Calculated properties

MnCoMgF<sub>6</sub> [P-31c] / r²SCAN+U / pressure derivative of the band gap: -46.8 meV/GPa / calculated volume deformation potential of the band gap a<sub>V</sub>: 4.36 eV / calculated direct-gap volume deformation potential a<sub>V</sub>: 4.34 eV / d ln M/d ln V: 0.05 / hydrostatic bulk modulus: 93.1 GPa